Calculated properties

Calculations on a perovskite SrZrO3 supercell of 8 formula units with 2 Zr replaced by Y and 1 O removed (cell relaxed to zero stress, most favorable configuration found, in space group Pm) with r2SCAN+rVV10 (remark: not checked against measurements) yield an effective coordination number of Zr of 6, a largest displacement of Zr from its ideal site of 0.04 Å, a mean bond length of Y of 2.167 Å, a shortest bond of Y of 2.062 Å, an effective coordination number of Y of 4.9 and a largest displacement of Y from its ideal site of 0.12 Å. With r2SCAN+rVV10, we obtain for BaZrO3 perovskite (1 Y replacing Zr, 1 H interstitial, 8-f.u. cell) (most stable of the configurations tested, unstressed, P1 space group) (remark: not checked against measurements) an effective coordination number of Zr of 5.9, a largest displacement of Zr from its ideal site of 0.11 Å, a mean bond length of Y of 2.202 Å, a shortest bond of Y of 2.131 Å, an effective coordination number of Y of 5.9 and a largest displacement of Y from its ideal site of 0.13 Å.